Calculated properties

[MS1] Sr₂CaSbBr₂Cl in P4/mmm: formation energy = -1.92 eV/atom